Computed values

formula  symmetry  system  theory  result  lab value
InTaN₂O  #12  at 3 GPa  GGA-PBEsol  lattice parameter a 7.697 Å; unit-cell edge length b 7.825 Å; c 5.357 Å; density ρ 9.460 g/cm^3; nearest-neighbor distance averaged over all atoms 2.049 Å; shortest center-to-vertex distance in the Ta coordination polyhedron 2.015 Å  -
lithium manganese(III) oxide  #70  -2.25% biaxial strain in the (001) plane  GGA-PBEsol  lattice parameter a 7.718 Å; unit-cell edge length b 7.778 Å; c 9.467 Å; density ρ 4.389 g/cm^3; nearest-neighbor distance averaged over all atoms 1.905 Å; shortest center-to-vertex distance in the O coordination polyhedron 1.880 Å  unstrained LiMnO2 (orthorhombic, Pmmn): density = 4.2 g/cm³
copper(II) sulfide  #131  -  GGA-PBEsol  lattice parameter a 3.424 Å; c 5.928 Å; density ρ 4.569 g/cm^3; nearest-neighbor distance averaged over all atoms 2.264 Å; shortest center-to-vertex distance in the S coordination polyhedron 2.264 Å; longest S bond length in the first coordination shell 2.264 Å  CuS (covellite, P63/mmc): density = 4.682 g/cm³ (298 K, X-ray density)
tausonite (strontium titanate)  -  -  GGA-PBEsol  lattice parameter a 3.893 Å; density ρ 5.164 g/cm^3; nearest-neighbor distance averaged over all atoms 2.108 Å; shortest center-to-vertex distance in the Ti coordination polyhedron 1.946 Å; longest Ti bond length in the first coordination shell 1.946 Å  a = 3.905 Å (cubic perovskite, bulk), density = 5.12 g/cm³ (tausonite, cubic perovskite)
TaNb₃C₄  #187  -  GGA-PBE  lattice parameter a 3.703 Å; c 8.870 Å; density ρ 8.003 g/cm^3; nearest-neighbor distance averaged over all atoms 2.138 Å  -
TaNbAs2P2  Cm  +3% uniaxial strain along [001]  GGA-PBEsol  lattice parameter a 9.044 Å; unit-cell edge length b 3.276 Å; c 13.79 Å; density ρ 7.957 g/cm^3; nearest-neighbor distance averaged over all atoms 2.524 Å; shortest center-to-vertex distance in the Nb coordination polyhedron 2.592 Å  -
InGaSSe  #156  -  PBE+D3(BJ)  lattice parameter a 3.817 Å; c 15.95 Å; density ρ 4.878 g/cm^3; nearest-neighbor distance averaged over all atoms 2.505 Å  -
AlB2N3  P3m1  -  rVV10  lattice parameter a 2.631 Å; c 18.12 Å; density ρ 2.771 g/cm^3; nearest-neighbor distance averaged over all atoms 1.626 Å  -